PET-OMAD-S (machine-learned potential) predicts that Cd6S5Se in C222 has a mean atomic volume of 25.3 A^3/atom. optB88-vdW predicts that a neutral Nb vacancy in NbMoN2 in P-6m2 (36-atom cell, from the pure elements) (remark: doubtful: it includes the strain energy of another functional's geometry) has a defect formation energy of 1.00 eV. r2SCAN meta-GGA predicts that a (100)-oriented Zr4PtGa surface in I422 (6.7 Å film) has a work function φ of 3.27 eV. HISS predicts that TaTi5O12 in C2/m (remark: doubtful: the cell isn't fully relaxed) has an electronic density of states near the Fermi level (within about 0.4 eV) of 0.195 states/eV per atom.